Calculated properties

With DFT-HSE06, we obtain for LiNa2SbSe4 (I-4, No. 82) a calculated band gap of 2.48 eV.

Calculations on CuAuK2Se2 (C2/m, No. 12) with DFT-PBEsol yield a static permittivity of 9.6.